- asymmetric 33.6° grain boundary (-2 -13 5)/(-3 -3 2) (Σ33) in CsCl-type ScAl: PBEsol + Landauer transport (remark: the same calculation in r2SCAN missed its lab check on pure metals' clean boundaries; a lower structure may exist; may depend on the cell's size; a form of nearly equal energy has another resistance) resistance-area product 4.19 fΩ m², average electron reflection coefficient 61.3 %, G/A (Landauer) 0.1463 ×10¹⁵ S/m²